When 6.25 cat.% Sn-doped tetragonal Hf0.5Zr0.5O2 (P42/nmc) with 3.12% uncompensated O vacancies per O site (no applied stress, one SQS realization with cell contents Hf15Zr15Sn2O62) is calculated with HSE06 (remark: the same calculation in r2SCAN+rVV10 missed its lab check; the tetragonal cell is distorted, and is tetragonal only on average), the tr(ε^S)/3 (static, relative) is 34.8, the lowest principal static dielectric constant at constant strain is 19.1, the second-largest principal static permittivity at constant strain is 38.8 and the highest principal static k value at fixed strain is 46.6.